Computed values

r2SCAN+rVV10 predicts that a neutral vacancy on the tellurium sublattice (V_Te) in orthorhombic CsLu2CuTeSe3 [Cmc21] has a change of the net moment by a vacancy of 0.00 μB.
r2SCAN gives a neutral vacancy on the magnesium sublattice (V_Mg) in hexagonal Mg2Pd6B [P-62m] a change of the net moment by a vacancy of 0.00 μB.
r2SCAN+U gives a neutral vacancy on the oxygen sublattice (V_O) in cubic Sr13Nd3Al8Ta8O48 [F-43m] (remark: 4f moments left out) a change of the net moment by a vacancy of 0.08 μB.
r2SCAN predicts that a neutral vacancy on the oxygen sublattice (V_O) in rhombohedral CuAl3O6 [R-3] has a change of the net moment by a vacancy of -2 μB.
r2SCAN predicts that a neutral vacancy on the nitrogen sublattice (V_N) in triclinic TiB4O2N4 [P-1] has a change of the net moment by a vacancy of 0.00 μB.
r2SCAN gives a neutral vacancy on the oxygen sublattice (V_O) in trigonal NdPa2O6 [P-3m1] (remark: 4f moments left out) a change of the net moment by a vacancy of 0.24 μB.
r2SCAN gives a neutral O vacancy in Hg2Ru2O7 [Fd-3m] a change of the net moment by a vacancy of 0.00 μB.
r2SCAN+rVV10 predicts that a neutral vacancy on the antimony sublattice (V_Sb) in monoclinic Sb3Te2S2 [C2/m] has a change of the net moment by a vacancy of 0.00 μB.